Compound; Symmetry; Functional; Result
C2A (Ca₂Al₂O₅); Ima2, No. 46; DFT-r2SCAN; "Kurtz–Perry effective second-harmonic generation coefficient d_KP 0.21 pm/V; max. d_SHG (all polarizations parallel) 0.41 pm/V; Miller's ratio 0.020 pm/V"
SnV4O12; C2; DFT-r2SCAN; "Kurtz–Perry effective second-harmonic generation coefficient d_KP 4.08 pm/V; max. d_SHG (all polarizations parallel) 5.90 pm/V; Miller's ratio 0.189 pm/V"
CsPO₂N₂H₄; P4₃2₁2, No. 96; DFT-r2SCAN; "Kurtz–Perry effective second-harmonic generation coefficient d_KP 0.00 pm/V; max. d_SHG (all polarizations parallel) 0.00 pm/V"
RbCO2N5; Cc; DFT-r2SCAN; "Kurtz–Perry effective second-harmonic generation coefficient d_KP 1.72 pm/V; max. d_SHG (all polarizations parallel) 2.75 pm/V; Miller's ratio 0.608 pm/V"
2H-aluminium phosphide; -; DFT-r2SCAN; "Kurtz–Perry effective second-harmonic generation coefficient d_KP 8.13 pm/V; max. d_SHG (all polarizations parallel) 15.9 pm/V; Miller's ratio 0.031 pm/V"
MgZrIrAl; F4̄3m, No. 216; DFT-r2SCAN; "Kurtz–Perry effective second-harmonic generation coefficient d_KP 11.3 pm/V; max. d_SHG (all polarizations parallel) 15.4 pm/V; index of refraction 4.179; Miller's ratio 0.003 pm/V"
Be₂Si₂As₃P; C2, No. 5; DFT-r2SCAN; "Kurtz–Perry effective second-harmonic generation coefficient d_KP 21.4 pm/V; max. d_SHG (all polarizations parallel) 32.1 pm/V; Miller's ratio 0.036 pm/V"
BaCu₂SiS₄; I222, No. 23; DFT-r2SCAN; "Kurtz–Perry effective second-harmonic generation coefficient d_KP 9.35 pm/V; max. d_SHG (all polarizations parallel) 12.8 pm/V; Miller's ratio 0.099 pm/V"
CdZn₃O₄; Pmn2₁, No. 31; DFT-r2SCAN; "Kurtz–Perry effective second-harmonic generation coefficient d_KP 24.0 pm/V; max. d_SHG (all polarizations parallel) 46.4 pm/V; Miller's ratio 0.379 pm/V"
hexagonal lithium potassium sulphate; -; DFT-r2SCAN; "Kurtz–Perry effective second-harmonic generation coefficient d_KP 0.46 pm/V; max. d_SHG (all polarizations parallel) 0.72 pm/V; Miller's ratio 0.278 pm/V"
Cu₂Al₂TeS₃; C2, No. 5; DFT-r2SCAN; "Kurtz–Perry effective second-harmonic generation coefficient d_KP 7.67 pm/V; max. d_SHG (all polarizations parallel) 13.0 pm/V; Miller's ratio 0.040 pm/V"
MgZnTe2; I-42d; DFT-r2SCAN; "Kurtz–Perry effective second-harmonic generation coefficient d_KP 21.6 pm/V; max. d_SHG (all polarizations parallel) 29.5 pm/V; Miller's ratio 0.153 pm/V"